non-crystalline SiO2 with 4.1 surface OH groups per square nanometer, tetrakis(tert-butoxo)hafnium adsorbed on a full inhibitor layer of butylphosphonic acid (bound by BuPO3H2 + OH* → PC4H10O3* + H2O; 3.4 per nm²), 1.45 nm² supercell, gas pressure 10 Pa
functional: transition-state theory on ωB97M-V//r2SCAN+rVV10
remark: not checked against measurements; crowded by its periodic images; one patch of a glass that a learned potential made; the slab has a lower form; with estimated vibrations
log10 of the equilibrium fractional coverage by the intact molecule, ignoring reactions (250 °C): -7.6